1. an interstitial O2 molecule in amorphous In-Zn oxide (In:Zn = 2:1), Fermi level at the conduction band minimum, against O2 gas: HSE06 (relaxed in HSE06) (remark: a learned potential made the glass; not checked against measurements, and a related check on crystals missed; without dispersion) standard deviation of the formation energy across sites adjacent to voids in charge state 0 0.33 eV